First-principles data

At the r²SCAN level, NbIr3Ga2 (P4/mmm) (at 5 GPa) shows a calculated VBM–CBM gap of 0.00 eV.
At the BEEF-vdW level, NiCu3Ru5 (Imm2) (+1% (001) biaxial strain) shows a calculated VBM–CBM gap of 0.00 eV.
At the HSEsol level, Mg2ZrTiO6 (R3) (+3% (11-20) biaxial strain) shows a calculated VBM–CBM gap of 5.09 eV.
According to LDA, Cd3SeTe2 (I-4m2) has a calculated VBM–CBM gap of 0.33 eV.
According to HSE06, CoIr5Si3 (I-4m2) has a calculated VBM–CBM gap of 0.00 eV.
According to B1WC, C2H2N2O (Pnma) (3 GPa) has a calculated VBM–CBM gap of 5.09 eV.
At the PBEsol level, Ca2Li5Al2 (P4/mmm) shows a calculated VBM–CBM gap of 0.00 eV.
At the DD-r2SCANH level, BaTeCl6 (C2) shows a calculated VBM–CBM gap of 3.56 eV.
At the HSE06 level, Y5AsSe4 (Immm) (constrained to the Sc5AsSe4 lattice) shows a calculated VBM–CBM gap of 0.00 eV.
At the SCAN+rVV10 level, K3Ag2AuAs2 (C2/m) shows a calculated VBM–CBM gap of 1.09 eV.
At the HISS level, Mg3LuAl2N3O3 (C2/m) shows a calculated VBM–CBM gap of 4.95 eV.
At the LDA level, WTa2Si2C5 (R3m) shows a calculated VBM–CBM gap of 0.00 eV.